Computed values

With r2SCAN+rVV10, we obtain for Ta_B in hexagonal boron nitride (remark: the spin is unsure) a unpaired electrons (charge +2) of 0.0, a unpaired electrons (charge +1) of 1, a unpaired electrons (charge 0) of 2, a unpaired electrons (charge -1) of 1, a unpaired electrons (charge -2) of 0.0 and a local moment on the Ta atom (charge +1, in its PAW sphere) of 0.60 μB.
Calculations on the vanadium–cesium neutral-atom pair in isolation (different orbitals for different spins, lowest state found) with scalar-relativistic MP2 (remark: less sure, as one determinant describes the pair poorly; unlike r2SCAN's) yield a net number of unpaired spins (2.4 Å apart) of 4, a net number of unpaired spins (2.6 Å apart) of 4 and a net number of unpaired spins (2.8 Å apart) of 4.
With RPBE, we obtain for N at the Σ3 (112)[1-10] symmetric tilt grain boundary in fcc Rh (1.41 solute atoms per nm²) (remark: the same calculation in r2SCAN missed its lab check) a segregation energy from its most stable site in bulk Rh (negative if bound) (most stable site) of -0.65 eV.
With hybrid DFT (HSE06), we obtain for Mg_Zr in monoclinic zirconium oxide (remark: this charge state isn't settled) a distance from the Mg atom to its nearest neighbour, O (charge +2) of 1.99 Å, a displacement of the Mg atom from the lattice site (charge +2) of 0.37 Å, a distance from the Mg atom to its nearest neighbour, O (charge +1) of 2.03 Å, a displacement of the Mg atom from the lattice site (charge +1) of 0.45 Å, a distance from the Mg atom to its nearest neighbour, O (charge 0) of 2.06 Å and a displacement of the Mg atom from the lattice site (charge 0) of 0.25 Å.
With scalar-relativistic r2SCAN, we obtain for the carbon–germanium neutral-atom pair in isolation (lowest state found, referenced to the free atoms) (remark: not checked against measurements) an interaction energy (1.5 Å apart) of -2.184 eV.
With optB88-vdW//r2SCAN+rVV10, we obtain for (benzene)(1,3-cyclohexadiene)ruthenium adsorbed on a full inhibitor layer of aniline (bound by aniline → C6H6N* + ½ H2; 1.9 per nm²), less one molecule per cell, on bare Ru(0001) (1.57 nm² cell) (remark: not checked against measurements) a molecular adsorption energy (negative if bound) of -2.32 eV.
Calculations on the band of the N-H stretch of weakly hydrogen-bonded NH bonded to two Si (2 modes per cell) at the reacting site before the step N-H* + Si(nPr)Cl3 → N-Si(nPr)Cl2* + HCl on β-Si3N4(0001) with 6.0 NH2 and 6.0 NH per nm² (1.5 nm² cell) with DFT (PBEsol) (remark: not checked against measurements; rough, from few k-points) yield an infrared intensity (per cell, summed over both in-plane directions) of 860 km/mol.
Calculations on gaseous ZrF(OH)3 (name: fluorotrihydroxozirconium) with binary-encounter-Bethe (BEB) theory on Hartree-Fock orbitals with an ωB97M-V threshold (remark: not checked against measurements; Hartree-Fock's electronic state may differ from DFT's) yield a peak total electron-impact ionization cross section of 9.79 Å² and an electron energy at the peak of the ionization cross section of 100 eV.
Calculations on Si_N in GaN (gallium(III) nitride) (charge state -1, free-carrier scattering neglected, defect concentration 1 × 10²⁰ cm⁻³) with HSE06 (partly with r2SCAN force constants) + T-matrix and Boltzmann transport (remark: the same calculation in r2SCAN missed its lab check on dopants that give free carriers; the defect's scattering is probably a little low; the change in the bonds probably reaches beyond the atoms calculated) yield a mean phonon-defect scattering rate from the force-constant change alone (1 THz) of 0.084 ns⁻¹, a mean phonon-defect scattering rate from the force-constant change alone (1.5 THz) of 0.45 ns⁻¹, a mean phonon-defect scattering rate from the force-constant change alone (2 THz) of 1.6 ns⁻¹, a mean phonon-defect scattering rate from the force-constant change alone (3 THz) of 13 ns⁻¹, a mean phonon-defect scattering rate from the force-constant change alone (4 THz) of 95 ns⁻¹ and a mean phonon-defect scattering rate from the force-constant change alone (6 THz) of 72 ns⁻¹.
Calculations on a shorted capacitor of wurtzite Al0.67Sc0.33N (0001) between Ti-ended TiN(111) electrodes (8 cation planes thick, ordered alloy with zigzag chains of the rarer cation, rock-salt TiN strained to fit the film, abrupt single-domain model, with 2/3 N added for each outermost cation at its top interface, polarized toward the top interface) with PBEsol on r2SCAN+rVV10 geometries (remark: not checked against measurements; the electrode is strained by up to 5.6%) yield a shift of the top interface's electron barrier from the stoichiometric interface's of -0.04 eV.
With LAK on r2SCAN geometries, we obtain for an O atom (bonded to 3 In and 1 Ga; 2.89 Å from the defect) at interstitial H (charge -1; as a hydroxyl; nearest metals Zn at 2.5 Å, Ga at 2.6 Å, Ga at 2.6 Å, Zn at 2.7 Å and In at 3.0 Å) in amorphous InGaZnO4 (remark: such values missed their lab check; a learned potential made the glass; it may ionize in a larger cell; metals trap two of the electrons, and in HSE06 such forms are almost never as stable as charge +1; includes a lasting rearrangement of the glass) a quadrupole coupling C_Q of ¹⁷O of -2.17 MHz.
With r2SCAN+rVV10, we obtain for the reaction Al-O + H2O → Al-OH + H-O of one molecule with one Al-O bond in Al2SiO5 in the amorphous state (attack on Al bonded to 4 O, cleaving one typical 1.8 Å bond to O that links 3 Al, at 123° and 127° to that bond) (remark: a learned potential made the glass; other bonds change too) a zero-point correction to the energy of the molecule beside the bond before it reacts (relative to the free gas and the empty glass) of 0.14 eV.
Calculations on Si2H6 on the Si(100)-(2×1):F surface, one F on every dimer atom (coverage 0.85 per nm², reacted: split into SiH4 (unbound) and SiH2F (with F from the surface, on Si), 1 Si-Si and 1 Si-H bonds opened and 1 Si-H bond formed) with rev-vdW-DF2//r2SCAN+rVV10 (remark: not checked against measurements; other products may be lower) yield a reactive adsorption energy from the gas (negative if exothermic) of -0.74 eV.
Calculations on the etch step (*O)3Si(CH3) + HF(g) + HF(g) → (*O)3SiF + CH4(g) + HF(g) (HF replacing CH3, with a second HF as the proton's relay) on amorphous SiO2 with 4.1 × 10¹⁴ Si-CH3 groups/cm² (initial d(Si-O) = 1.61, 1.64, 1.66 Å and d(Si-C) = 1.84 Å at the reacting Si, 1.84 Å bond broken, cell area 1.45 nm²) with HSE06-D3(BJ)//r2SCAN+rVV10 with a ωB97M-V cluster correction (remark: r2SCAN+rVV10 missed its lab check on barriers; a higher saddle may lie on the way; may include the release of crowding strain; one patch of a glass that a learned potential made; one site of one small amorphous model) yield an activation barrier (from the adsorbed state) of 2.54 eV, a transition-state energy (relative to the separated reactants) of 1.69 eV and a reverse barrier (from the adsorbed products) of 3.81 eV.
With r2SCAN+rVV10, we obtain for anatase TiO2 co-doped with 1 Al and 1 P on Ti sites per 8 formula units (lowest-energy configuration found, zero stress, space group P1) (remark: not checked against measurements) a largest displacement of O from its ideal site of 0.58 Å.
With RPBE, we obtain for Hf at the Σ5 (310)[001] symmetric tilt grain boundary in fcc Cu (one solute atom per 0.81 nm²) (remark: only its sign in r2SCAN was checked against measurements) a Rice-Wang change in the work of separation per solute atom (negative if embrittling) (solute at its most stable site on either fracture surface) of 1.25 eV.
Calculations on the reaction MoO2Cl2 → MoO2Cl* + Cl* at a full inhibitor layer of methanethiol (bound by MeSH → CH3S* + ½ H2; 7.8 per nm²), less one molecule per cell, on clean Mo(110) (1.54 nm² supercell) with r2SCAN+rVV10 yield a Bader charge of the reacting Cl atom at the transition state of -0.69 e.
With LAK on r2SCAN geometries, we obtain for an O atom (bonded to 3 Ga; 3.66 Å from the defect) at interstitial H (charge -1; as H on metal; nearest metals In at 1.8 Å, Ga at 1.8 Å, Zn at 2.8 Å, Ga at 3.0 Å and In at 3.1 Å) in amorphous indium gallium zinc oxide with an atomic ratio of In:Ga:Zn = 2:3:1 (remark: such values missed their lab check; a learned potential made the glass; usually not the lowest form at this charge) a quadrupole coupling C_Q of ¹⁷O of 4.76 MHz.
With rev-vdW-DF2, we obtain for CH2CCH2 adsorbed on Al-terminated RuAl(100) (remark: this method missed its lab check on binding energies) a harmonic free energy of adsorption at 10 Pa (200 °C) of -0.46 eV, a harmonic free energy of adsorption at 10 Pa (300 °C) of -0.19 eV and a harmonic free energy of adsorption at 10 Pa (400 °C) of 0.07 eV.
With ωB97M-V//ωB97X-D3(BJ), we obtain for the gas-phase ion-pair formation e⁻ + Nb(NtBu)Cl3 → NbCl3⁻ + NtBu⁺ (rearranged) + e⁻ (remark: not checked against measurements; the double hybrid and the other functionals disagree) a thermochemical threshold energy at 0 K of 9.29 eV.
Calculations on gaseous FeCp(OH)⁻ (quartet, anion of: (cyclopentadienyl)(hydroxo)iron) with ωB97X-D3(BJ) yield a shortest Fe-C distance (center to ligand) of 2.278 Å, a longest Fe-C distance (center to ligand) of 2.523 Å, a Fe-O distance of 1.880 Å and a Cp-Fe-O angle of 171 degrees.
With optB88-vdW//rev-vdW-DF2, we obtain for Ni(Me-amd)2 adsorbed on Ni-terminated δ-Ni2Si(100) (axes b < a < c) (Me-amd: N,N'-dimethylacetamidinate) (remark: the same calculation in rev-vdW-DF2 missed its lab check on binding energies) a harmonic free energy of adsorption at 10 Pa (200 °C) of -2.64 eV, a harmonic free energy of adsorption at 10 Pa (300 °C) of -2.28 eV and a harmonic free energy of adsorption at 10 Pa (400 °C) of -1.93 eV.
Calculations on a Ge dangling bond back-bonded to three Ge atoms near the SiO2/Ge(001) interface (0.7 Å into the Ge from interface 1, total charge 0, reaction: Ge• + H2 → Ge-H + H) with DFT (r2SCAN) (remark: one path at one site in one model; only H's modes are counted; not checked against measurements) yield a zero-point correction to the forward barrier (with hydrogen) of -0.122 eV, a zero-point correction to the forward barrier (with deuterium) of -0.086 eV, a zero-point correction to the reverse barrier (with hydrogen) of -0.007 eV, a zero-point correction to the reverse barrier (with deuterium) of -0.005 eV, a zero-point correction to the reaction energy (with hydrogen) of -0.115 eV and a zero-point correction to the reaction energy (with deuterium) of -0.081 eV.
Calculations on the reaction O-H* + MoCl5 → O-MoCl4* + HCl at a full inhibitor layer of butylphosphonic acid (bound by BuPO3H2 + OH* → PC4H10O3* + H2O; 1.4 per nm²) on amorphous WO3 with 4.1 OH per nm² (a model of tungsten's native oxide) (1.46 nm² cell, gas at 10 Pa) with transition-state theory on HSE06-D3(BJ)//r2SCAN+rVV10 (remark: not checked against measurements; from a constrained structure, not a true saddle; one patch of a glass that a learned potential made; the products lie above the transition state; the separated products may be too high; with estimated vibrations) yield a log10 of the net rate per site in s⁻¹, ignoring competing reactions (250 °C) of -2.9, a log10 of the net rate per site in s⁻¹, ignoring competing reactions (400 °C) of -2.0 and a log10 of the net rate per site in s⁻¹, ignoring competing reactions (550 °C) of -1.6.
Calculations on an O atom (bonded to 1 Ga and 2 Zn; 3.32 Å from the defect) at an O vacancy (charge +2; the missing O was bonded to 1 Ga and 2 Zn; nearest metals Zn at 2.4 Å, Zn at 2.5 Å, Ga at 3.0 Å, Zn at 3.6 Å and Zn at 3.6 Å) in amorphous indium gallium zinc oxide with an atomic ratio of In:Ga:Zn = 1:1:2 with DFT (r2SCAN) (remark: not checked against measurements; a learned potential made the glass; without the cell's charged background, about 0.2 eV higher per unit of positive charge; with the core hole its sign may differ) yield an initial-state O 1s binding-energy shift (relative to its element's mean in the defect-free film) of 0.45 eV and an initial-state O 1s binding-energy shift (relative to the same atom without the defect) of 0.40 eV.
Calculations on gaseous Ir(NH2)2 (name: diamidoiridium) with B2GP-PLYP-D3(BJ)//ωB97X-D3(BJ) (remark: not checked against measurements; spin-contaminated) yield an adiabatic electron affinity of 1.13 eV and an anion vertical detachment energy of 1.09 eV.
Calculations on the gas-phase negative-ion formation process HfI + e⁻ → I⁻ + Hf with B2GP-PLYP-D3(BJ)//ωB97X-D3(BJ) (remark: not checked against measurements; spin-contaminated; an atom's spin-orbit lowering may be too small) yield a thermochemical threshold energy at 0 K of 0.65 eV.
With optB88-vdW//rev-vdW-DF2, we obtain for CH3NH2* → CH3NH* + H* on Si-terminated HfSi(210) (b < c < a) (remark: not checked against measurements) a reaction energy (each species adsorbed separately) of 0.39 eV.
With HSE06 on r2SCAN geometries, we obtain for In2O3 (cubic, Ia-3) with a substitutional Hf content of 9.5×10²⁰/cm³ (3.12% of In lattice sites) (neutral dopant in a periodic supercell, site coordinated by 6 O, undoped r2SCAN lattice parameters, site symmetry 2, without SOC) (remark: not checked against measurements; another form is close in energy, and other methods may prefer it) a band velocity relative to the undoped band's (corrected for the array's band folding, at the Fermi surface) of 0.99, a spectral weight kept by the unfolded band (at the Fermi surface) of 98 %, a share of the band on Hf (at the Fermi surface) of 0.6 % and a share of the band on the replaced atom before doping (at the Fermi surface) of 1.6 %.
Calculations on the aqueous cleavage of the Si-O bond of Si(OH)3-OAs(OH)2 (a cluster model of arsenic-doped oxide) by F⁻ (3 additional explicit water molecules, 1 M etchant, associative mechanism) with LC-ωPBE-D3(BJ)/SMD//B3LYP-D4 (remark: this method missed its lab check) yield a Gibbs energy barrier at 25 °C (largest rise from the reactants or any minimum reached first) of 49.4 kJ/mol and a log10 of the Eyring rate per bond in s⁻¹ (25 °C, 1 mol/L of etchant) of 4.1.
Calculations on F_i in beta-gallia (charge state -1, free-carrier scattering neglected, defect concentration 1 × 10²⁰ cm⁻³) with PBEsol (partly with r2SCAN force constants) + T-matrix and Boltzmann transport (remark: the same calculation in r2SCAN missed its lab check on dopants that give free carriers; the defect's scattering is probably a little low; the longest shear waves are probably too slow) yield a mean phonon-defect scattering rate (1 THz) of 0.30 ns⁻¹.
With ωB97M-V/SMD//B3LYP-D4 with 12 explicit outer waters and a learned potential's vibrations, we obtain for the aqueous conversion of [SnF(OH)4(H2O)]⁻ (octahedral, singlet) to [SnF(OH)4]⁻ (trigonal bipyramidal, singlet) (balanced by liquid water) (remark: not checked against measurements; unsure by about 10 kJ/mol) a standard Gibbs energy change at 25 °C of 32.0 kJ/mol.